Al5Rh3Pt2 [P4/mmm, No. 123]; GGA-PBEsol; mean atomic volume: 13.6 Å^3/atom
Pd6SbTe2 [I4mm, No. 107], +0.5% equibiaxial strain in (001); r²SCAN; perpendicular strain ε_⊥ along the (001) normal: -0.607 %